the surface reaction CH3C(CH)CH2_ads → CH3C(CH)CH_ads + H_ads on NiAl(110), Al/Ni termination was studied in RPBE//rev-vdW-DF2 (remark: not checked against measurements), where its reaction energy for separately adsorbed reactants and products equals 0.15 eV. A metal with a share of the trapped electrons at an O vacancy holding one H (charge -1; with two electrons trapped on metals) in low-density amorphous InGaZnO4 (5.24 g/cm³) was studied in HSE06 ΔSCF on r²SCAN geometries (remark: not checked against measurements; a learned potential made the glass; some sites may ionize in a larger cell; some sites include a lasting rearrangement of the glass; most sites are probably less stable than at charge +1), where its 1-sigma scatter of the In 3d core-electron binding energy shift (ΔCEBE) across 23 sites where the atom concerned is indium equals 0.44 eV. Within ωB97M-V/SMD//B3LYP-D4 with no outer waters, the aqueous conversion of [SiO2F2]²⁻ (tetrahedral, singlet) to [SiOF2(OH)2]²⁻ (trigonal bipyramidal, singlet) (balanced by liquid water) (remark: not checked against measurements) is found to have a ΔG⦵ at 25 °C of 12.0 kJ/mol. An O atom (bonded to 1 Ga and 2 Zn; 3.24 Å from the defect) at an O vacancy (charge 0; the missing O was bonded to 4 Zn; nearest metals Zn at 1.6 Å, Zn at 1.7 Å, Zn at 1.7 Å, Zn at 1.9 Å and Zn at 3.7 Å) in a-GaZnO (Ga:Zn = 1:5) was studied in HSE06 on r²SCAN geometries (remark: such values missed their lab check; a learned potential made the glass), where its NQCC C_Q for ¹⁷O equals 4.22 MHz. Within ωB97X-D3(BJ), the reactant complex for gas-phase oxidative addition of NH3 to IrH(CO)3 to give IrH2(NH2)(CO)3 (singlet) is found to have a relative entropy at 298 K and 1 bar (vs. separated reactants) of -137.6 J/(mol K) and a Hirshfeld fragment charge (first reactant) of -0.24 e. Within r²SCAN + T-matrix and Boltzmann transport, Ba_Ga in zinc-blende gallium monoarsenide (charge -1, Ba relaxed off the site, no free-carrier scattering, 1e20 defects/cm³) (remark: this method missed its lab check on dopants that give free carriers; the defect's scattering is probably a little low; rough, as an atom is too loosely held to be harmonic) is found to have a loss of lattice thermal conductivity (LTC) at 300 K of 66 % and an additional thermal resistivity at 300 K of 45 m K/kW. Within optB88-vdW//rev-vdW-DF2, NH3* dissociation to NH2* + H* on F/Ir(111) with 7.8 F atoms/nm² (1.03 nm² cell) (remark: not checked against measurements) is found to have a reaction energy for separately adsorbed reactants and products of 1.26 eV. An O atom (bonded to 4 In; to 3 In and 1 Zn without the defect; 3.39 Å from the defect) at an O vacancy holding one H (charge -1; as H on metal; the missing O was bonded to 2 In and 2 Zn; nearest metals In at 1.6 Å, In at 1.9 Å, In at 2.5 Å, Zn at 2.5 Å and Zn at 2.8 Å) in amorphous In-Ga-Zn-O (In:Ga:Zn = 5:1:6) was studied in HSE06 on r²SCAN geometries (remark: such values missed their lab check; a learned potential made the glass; it may ionize in a larger cell; metals trap two of the electrons, and in HSE06 such forms are almost never as stable as charge +1; includes a lasting rearrangement of the glass), where its NQCC C_Q for ¹⁷O equals -2.64 MHz. Pt_In in cubic diindium trioxide (S6-symmetric In site, charge +1, no free-carrier scattering, 1e20 defects/cm³) was studied in r²SCAN + T-matrix and Boltzmann transport (remark: this method missed its lab check on dopants that give free carriers; the defect's scattering is probably a little low), where its k_L (T = 300 K, boundary scattering length 20 nm) equals 3.66 W m⁻¹ K⁻¹, its k_L (T = 300 K, boundary scattering length 100 nm) equals 6.07 W m⁻¹ K⁻¹ and its k_L (T = 300 K, boundary scattering length 1000 nm) equals 10.1 W m⁻¹ K⁻¹. bis(bis(trimethylsilyl)amido)germanium adsorbed on α-cristobalite SiO2(101) with 4.9 single silanols per nm² (coverage 0.61 per nm², intact) was studied in ωB97M-V//r²SCAN+rVV10 (remark: the same calculation in r2SCAN+rVV10 missed its lab check), where its adsorption energy E_ads (negative = exothermic) equals -1.00 eV. Cl_N in 2H-aluminium nitride (charge +2) was studied in PBEsol (partly with r²SCAN force constants) + T-matrix (remark: not checked against measurements; the defect's scattering is probably a little low; a weak resonance can come from the cell's size), where its ν_res for phonon scattering equals 4.8 THz. Within LDA, polar orthorhombic (Pca21) HfO2 (clamped to the polar phase's (011) plane at +2% biaxial strain, in its own lowest orientation) (remark: not checked against measurements) is found to have a shortest pseudocubic lattice parameter of 4.981 angstrom, an intermediate pseudocubic lattice constant of 5.013 angstrom and a long-axis lattice parameter of the pseudocubic cell of 5.286 angstrom. Within r²SCAN+rVV10//rev-vdW-DF2, Si-terminated hexagonal MoSi2(10-11) with adsorbed SiBrN(CH3)2 (remark: the same calculation in rev-vdW-DF2 missed its lab check) is found to have a formation energy against CH4(g), NH3(g), SiH4(g), HBr(g) and H2(g) of -0.81 eV. the gas-phase dissociative ionization e⁻ + SiMe2I → SiMe2⁺ + I + 2 e⁻ was studied in PBE0-D3(BJ)//ωB97X-D3(BJ) (remark: not checked against measurements), where its thermodynamic threshold (T = 0 K) equals 10.16 eV. Within ωB97M-V//r²SCAN+rVV10, the reaction Ge2H6(g) + H* → GeH3* + GeH4(g) (exchange with a surface group; the molecule's Ge atom gives one of its own H atoms to the leaving group, and takes the surface's) at a surface Si atom at a step's edge on hydrogen-terminated Si(001)-2×1 surface with SB steps in the non-rebonded configuration (4.73 nm² cell) (remark: not checked against measurements) is found to have an adsorption energy before reaction, E(adsorbed) − E(separated) of -0.43 eV, a reaction energy ΔE, separated reactants → separated products of -0.04 eV, an energy of the adsorbed products relative to the separated reactants, before desorption of -0.31 eV and a desorption energy E_des (gaseous product) of 0.27 eV. Within RPBE-D3//r²SCAN+rVV10, N2O on fluorinated alpha-Al2O3(0001) with 15.3 bridge-bonded F per nm² (coverage 0.73 per nm², intact) (remark: not checked against measurements) is found to have an adsorption energy E_ads (negative = exothermic) of -0.16 eV. The reaction aniline → C6H6N* + H* (by C-H scission) on 1 ML H(fcc)/Co(0001) (0.84 nm² cell) was studied in optB88-vdW//r²SCAN+rVV10 (remark: r2SCAN+rVV10 missed its lab check on barriers), where its activation barrier from the adsorbed state equals 2.53 eV and its E_TS relative to the separated reactants equals 1.75 eV. Within r²SCAN, hexagonal tantalum(III) nitride (TaN) in P-6m2 (WC-type structure, in tension along [10-10], other stresses relaxed) is found to have an ε_trans (⊥ load, ⊥ [-12-10]) at ε_axial = +15% of -1.4 %, an ε_trans (⊥ load, ⊥ [-12-10]) at ε_axial = +17.5% of -1.4 %, an ε_trans (⊥ load, ⊥ [-12-10]) at ε_axial = +20% of -1.1 % and an ε_trans (⊥ load, ⊥ [-12-10]) at ε_axial = +22.5% of -0.9 %. The removal of one surface atom as Ru(g) on ruthenium (0001) surface, bare before adsorption, with 4.0 × 10¹⁴ F atoms/cm² adsorbed (0.76 nm² cell) was studied in rev-vdW-DF2//r²SCAN+rVV10 (remark: not checked against measurements; an upper bound), where its minimum removal energy over the sites sampled, any ligands coming from the surface equals 8.20 eV. the gas-phase dissociative ionization e⁻ + AsMe2(NCO) → AsMe2 + NCO⁺ + 2 e⁻ was studied in ωB97M-V//ωB97X-D3(BJ) (remark: not checked against measurements), where its thermodynamic threshold (T = 0 K) equals 15.15 eV. the surface reaction TiI4* + AlCl2* → AlCl2I* + TiI3* on the Al-terminated γ-TiAl(110) surface was studied in harmonic transition-state theory on rev-vdW-DF2 (remark: this method missed its lab check on barriers; an adsorbed state has a lower form, perhaps behind a barrier; DFT didn't follow the whole path), where its log10(k_f/s⁻¹) at 200 °C, per site at unit coverages equals 11.2, its log10(k_f/s⁻¹) at 300 °C, per site at unit coverages equals 11.3 and its log10(k_f/s⁻¹) at 400 °C, per site at unit coverages equals 11.4. adsorbed H atom on CH2CHCH2-precovered Mo(110), CH2CHCH2 precoverage 1.8 × 10¹⁴ cm⁻² (1.12 nm² cell) was studied in optB88-vdW//rev-vdW-DF2 (remark: the same calculation in rev-vdW-DF2 missed its lab check on clean surfaces), where its ΔE_f (vs. H2(g)) equals -0.72 eV and its ΔE_ads relative to the clean surface (positive = weaker adsorption) equals -0.04 eV. Within HSE06, Te-for-Se substitution in suspended single-layer penta-PdSe2 (remark: a hybrid suits the metal reservoir poorly; a lower bound, as the guest's own compounds aren't counted; not checked against measurements) is found to have a ΔH_f(q = 0), Se-rich, Te referenced to its elemental solid of 0.09 eV and a ΔH_f(q = 0), Pd-rich, Te referenced to its elemental solid of -0.57 eV. Within PBEsol, Cl substituting for Ni at the coincidence interface of Pnma NiSi(010) with Ta-terminated WC-type TaN(0001) (one solute atom per 1.42 nm², matched at 5:19 surface cells, rotated by 7.4°, TaN strained by 3.5% and -3%) (remark: not checked against measurements; an idealized interface, with no sites tried inside the TaN) is found to have a segregation energy at the most stable site, relative to a substitutional site in bulk NiSi (negative = favorable segregation) of -3.16 eV.